Computed values

1. CrP [#187]: PBEsol density of states within about 0.2 eV of the Fermi level 0.552 states/eV per atom, mean Fermi velocity 3.846 10⁵ m/s, energy relative to the Pnma structure 48.74 meV/atom